Simulation summary

compound & case & method & remark & result \\
\hline
Br-substituted cubic ZnS (F-43m) ([Br] = 8.0×10²⁰ cm⁻³, 3.12% of S sites) & periodic charge-neutral doping, pristine r2SCAN lattice constants, SOC not included & HSE06 on r²SCAN geometries & not checked against measurements & electron–dopant coupling strength (RMS matrix element × cell volume, Δk = 0.58 Å⁻¹, 1.17 eV from the CB edge) 33 eV Å³ \\
bulk AlP (F-43m) in which 1.56% of the phosphorus sites are occupied by oxygen (impurity density 3.8×10²⁰ cm⁻³) & periodic impurity array (q = 0), undoped r2SCAN latt. params., site sym. 3m, w/o SOC & TASK on r²SCAN geometries & not checked against measurements & electron–dopant coupling strength (RMS matrix element × cell volume, Δk = 1.15 Å⁻¹, 0.00 eV from the CB edge) 96 eV Å³ \\
cubic BN (F-43m) with Se on 6.25% of the N sites (5.3×10²¹ cm⁻³) & periodic array of neutral dopants, at the undoped r2SCAN lattice, no spin-orbit coupling & HSE06 on r²SCAN geometries & not checked against measurements & electron–dopant coupling strength (RMS matrix element × cell volume, Δk = 1.74 Å⁻¹, 0.00 eV from the CB edge) 57 eV Å³ \\
Ti-doped rutile GeO$_2$ (P42/mnm) with 6.25% of the Ge sites substituted (2.2×10²¹ cm⁻³) & periodic charge-neutral doping, pristine r2SCAN lattice constants, SOC not included & HSE06 on r²SCAN geometries & not checked against measurements & electron–dopant coupling strength (RMS matrix element × cell volume, Δk = 0.90 Å⁻¹, 1.89 eV from the CB edge) 43 eV Å³ \\
hexagonal 2H-WS$_2$ (P63/mmc) with S sites 2.08% occupied by Te (7.7×10²⁰ dopants/cm³) & neutral dopants periodically arranged in the layered bulk, cell fixed to the undoped r2SCAN+rVV10 one, spin-orbit interaction omitted & HSE06 on r²SCAN+rVV10 geometries & not checked against measurements & electron–dopant coupling strength (RMS matrix element × cell volume, Δk = 0.66 Å⁻¹, 0.00 eV from the CB edge) 23 eV Å³ \\
1.3×10²¹ cm⁻³ Pb-doped SiC (polytype 4H, P63mc, C-site dopant fraction 2.78%) & ordered array of neutral impurities on hexagonal (h) sites, 4 nearest-neighbor Si, pure host's r2SCAN lattice, local symmetry 3m, spin-orbit coupling neglected & HSE06 on r²SCAN geometries & not checked against measurements; another form is close in energy, and other methods may prefer it & electron–dopant coupling strength (RMS matrix element × cell volume, Δk = 0.79 Å⁻¹, 0.40 eV from the CB edge) 76 eV Å³ \\
ZnO (P63mc) at a doping level of 1.2×10²¹ cm⁻³ (2.78% substitution of Zn by V) & periodic charge-neutral doping, pristine r2SCAN lattice constants, SOC not included & TASK on r²SCAN geometries & not checked against measurements & electron–dopant coupling strength (RMS matrix element × cell volume, Δk = 0.60 Å⁻¹, 1.05 eV from the CB edge) 30 eV Å³ \\
F-43m phase of BP with Te-for-P substitution at 3.12% of the P positions (doping level 1.3×10²¹ cm⁻³) & periodic charge-neutral doping, pristine r2SCAN lattice constants, SOC not included & r²SCAN & not checked against measurements & electron–dopant coupling strength (RMS matrix element × cell volume, Δk = 0.69 Å⁻¹, 0.04 eV from the CB edge) 14 eV Å³ \\
bulk GaSb (F-43m) in which 3.12% of the gallium sites are occupied by thallium (impurity density 5.5×10²⁰ cm⁻³) & ordered neutral dopants, r2SCAN+rVV10 lattice parameters of the pristine host, spin-orbit coupling neglected & LAK on r²SCAN geometries & not checked against measurements & electron–dopant coupling strength (RMS matrix element × cell volume, Δk = 0.89 Å⁻¹, 0.14 eV from the CB edge) 13 eV Å³ \\
F-43m phase of GaP with Se-for-P substitution at 6.25% of the P positions (doping level 1.5×10²¹ cm⁻³) & periodic charge-neutral doping, pristine r2SCAN lattice constants, SOC not included & r²SCAN & not checked against measurements & electron–dopant coupling strength (RMS matrix element × cell volume, Δk = 1.15 Å⁻¹, 0.03 eV from the CB edge) 85 eV Å³ \\
bulk AlSb (F-43m) in which 3.12% of the antimony sites are occupied by oxygen (impurity density 5.4×10²⁰ cm⁻³) & neutral dopants repeated periodically, r2SCAN-rVV10 lattice constants of the undoped host, site symmetry 3m, SOC neglected & TASK on r²SCAN geometries & not checked against measurements & electron–dopant coupling strength (RMS matrix element × cell volume, Δk = 1.02 Å⁻¹, 0.02 eV from the CB edge) 110 eV Å³ \\
yttrium-doped R3m InGaZnO$_4$ with a dopant concentration of 1.4×10²¹ cm⁻³ (11.1% of the zinc sites) & Ga and Zn on separate crystal planes, periodically arranged neutral dopants, cell fixed to the undoped r2SCAN one, spin-orbit interaction omitted & TASK on r²SCAN geometries & not checked against measurements & electron–dopant coupling strength (RMS matrix element × cell volume, Δk = 0.73 Å⁻¹, 1.51 eV from the CB edge) 14 eV Å³ \\
bulk GaAs (F-43m) in which 1.56% of the gallium sites are occupied by scandium (impurity density 3.4×10²⁰ cm⁻³) & periodic charge-neutral doping, pristine r2SCAN lattice constants, SOC not included & r²SCAN & not checked against measurements & electron–dopant coupling strength (RMS matrix element × cell volume, Δk = 0.96 Å⁻¹, 0.43 eV from the CB edge) 50 eV Å³ \\
β-Ga2O3 (C2/m) with Mn on 4.17% of the Ga sites (1.6×10²¹ cm⁻³) & periodic array of neutral dopants, site beside 6 O, at the undoped r2SCAN lattice, site symmetry m, no spin-orbit coupling & HSE06 on r²SCAN geometries & not checked against measurements; another form is close in energy, and other methods may prefer it & electron–dopant coupling strength (RMS matrix element × cell volume, Δk = 0.67 Å⁻¹, 1.21 eV from the CB edge) 38 eV Å³ \\
germanium-doped anatase TiO$_2$ (I41/amd), 1.56% Ti-site substitution, 4.6×10²⁰ cm⁻³ & periodic charge-neutral doping, pristine r2SCAN lattice constants, SOC not included & TASK on r²SCAN geometries & not checked against measurements & electron–dopant coupling strength (RMS matrix element × cell volume, Δk = 0.66 Å⁻¹, 0.12 eV from the CB edge) 44 eV Å³ \\
β polymorph of Ga$_2$O$_3$ (C2/m) with 6.3×10²⁰ lutetium atoms per cm³ in place of 1.67% of its gallium atoms & neutral dopants periodically arranged on sites with 6-fold oxygen coordination, undoped lattice constants from r2SCAN, SOC omitted & TASK on r²SCAN geometries & not checked against measurements & electron–dopant coupling strength (RMS matrix element × cell volume, Δk = 0.56 Å⁻¹, 0.92 eV from the CB edge) 30 eV Å³ \\